A W atom (in F5W; bonded to 5 F, and to 2 O of the surface) of reacted WF6 (split into F5W (on Hf and O) and F (on Hf)) on pristine (-111) facet of m-HfO2 (areal coverage of 0.76 per square nanometer) was studied in r2SCAN+rVV10 (remark: other products may be lower), where its minimum bond distance r_min(W–F) equals 1.84 angstrom, its W-F bond length (max) equals 2.27 angstrom, its minimum adsorbate–substrate bond length d(W–O) equals 1.80 angstrom, its d_max(W–O) to the surface equals 1.97 angstrom and its vertical offset Δz from the highest non-H atom of the pre-adsorption surface equals 1.6 angstrom.